monoclinic Au4Ag3In2 (C2/m), (100) facet, 8.8 Å film by HSEsol (remark: doubtful) -> density of states within about 0.2 eV of the Fermi level 0.258 states/eV per atom